r2SCAN predicts that Ga2BiAs [I-42d] has a density of 6.51 g/cm³, an energy above the convex hull of competing phases of 33 meV per atom, an atomization energy per atom of 2.91 eV atom⁻¹ and a N(EF) of 0.00 per eV per atom. r2SCAN gives AgCuZnSiTe4 [I-4] a density of 5.70 g/cm³, an energy above the convex hull of competing phases of 28 meV per atom and an atomization energy per atom of 2.96 eV atom⁻¹. r2SCAN gives Ti3SnO [Cmcm] a density of 6.24 g/cm³, an energy above the convex hull of competing phases of 59 meV per atom, an atomization energy per atom of 5.34 eV atom⁻¹ and a N(EF) of 0.69 per eV per atom. r2SCAN predicts that SmNi2As2 [I4/mmm] has a density of 8.52 g/cm³, an energy above the convex hull of competing phases of 29 meV per atom and a N(EF) of 0.35 per eV per atom. vdW-DF-cx gives PtTe2 [P-3m1] a density of 10.18 g/cm³, an energy above the convex hull of competing phases of -75 meV per atom and a N(EF) of 0.46 per eV per atom. In the lab, it shows a density of 10.16 g/cm³ (moncheite). optB86b-vdW gives Pt3S4 [R-3m] a density of 9.51 g/cm³, an energy above the convex hull of competing phases of 69 meV per atom and a N(EF) of 0.32 per eV per atom. PBEsol gives Ba2Bi3 [Immm] a density of 7.98 g/cm³, an energy above the convex hull of competing phases of -14 meV per atom and a N(EF) of 0.46 per eV per atom. r2SCAN gives Sc2SiTe [R-3m] a density of 4.40 g/cm³, an energy above the convex hull of competing phases of 45 meV per atom, an atomization energy per atom of 4.81 eV atom⁻¹ and a N(EF) of 0.15 per eV per atom. vdW-DF-cx gives AsSeS [C2/m] a density of 4.73 g/cm³, an energy above the convex hull of competing phases of 73 meV per atom and a N(EF) of 0.05 per eV per atom. r2SCAN gives HfPdCu [I4mm] a density of 12.13 g/cm³, an energy above the convex hull of competing phases of -14 meV per atom, an atomization energy per atom of 5.33 eV atom⁻¹ and a N(EF) of 0.36 per eV per atom. r2SCAN predicts that Ba7Cu5 [C2/m] has a density of 4.47 g/cm³, an energy above the convex hull of competing phases of 143 meV per atom, an atomization energy per atom of 2.70 eV atom⁻¹ and a N(EF) of 0.76 per eV per atom. r2SCAN predicts that TbAu2TlAs2 [P63/mmc] has a density of 10.36 g/cm³, an energy above the convex hull of competing phases of 68 meV per atom and a N(EF) of 0.23 per eV per atom.